Compound; Symmetry; Theory; Result
Na2Si2O5; P2_1/c, no. 14; r2SCAN meta-GGA; "effective electron mass in the b direction 0.50 m0; electron mass transverse to that direction 0.52 m0"
Li6TeO6; R-3, no. 148; r2SCAN meta-GGA; "m_n* parallel to the (001) plane 0.64 m0; electron effective mass along c 0.57 m0"
Ag3Sc3TiSe8; R-3m; r2SCAN meta-GGA; "m_n* parallel to the (001) plane 1.3 m0; electron effective mass along c 2.9 m0"
YAsS3; Ama2; r2SCAN+rVV10; "effective electron mass in the b direction 0.24 m0; electron effective mass along c 0.28 m0; electron effective mass along a 1.2 m0"